InAlP2 (P-4m2) with Mg on 12.5% of the In sites (1.4×10²¹ cm⁻³), ordered alloy, periodic array of neutral dopants, at the undoped r2SCAN lattice, no spin-orbit coupling; r2SCAN (remark: not checked against measurements); number of free holes per dopant: 1
GaAs (space group F-43m) doped with 3.4×10²⁰ cm⁻³ Ca occupying 1.56% of the Ga sublattice, neutral dopants arranged periodically, fixed undoped r2SCAN cell, without spin-orbit interaction; TASK on r2SCAN geometries (remark: not checked against measurements); number of free holes per dopant: 1
AlAs (F-43m) with C on 1.56% of the As sites (3.4×10²⁰ cm⁻³), periodic array of neutral dopants, at the undoped r2SCAN lattice, no spin-orbit coupling; r2SCAN (remark: not checked against measurements); number of free holes per dopant: 1
GaAlAs2:Mg (P-4m2, [Mg] = 6.8×10²⁰ cm⁻³, 6.25% of Al sites), neutral dopants arranged periodically in an ordered alloy, fixed undoped r2SCAN cell, without spin-orbit interaction; r2SCAN (remark: not checked against measurements); number of free holes per dopant: 1
AlAs (space group F-43m) doped with 6.8×10²⁰ cm⁻³ Cd occupying 3.12% of the Al sublattice, neutral dopants arranged periodically, fixed undoped r2SCAN cell, without spin-orbit interaction; r2SCAN (remark: not checked against measurements); number of free holes per dopant: 1
2H-phase MoS2 (P63/mmc) with 3.12% Nb-for-Mo substitution (dopant concentration 5.8×10²⁰ cm⁻³), bulk layered structure, periodically repeated neutral impurities, r2SCAN+rVV10 lattice of the pure host, spin-orbit coupling not included; HSE06 on r2SCAN+rVV10 geometries (remark: not checked against measurements); number of free holes per dopant: 1; calculated band gap of the undoped host: 1.489 eV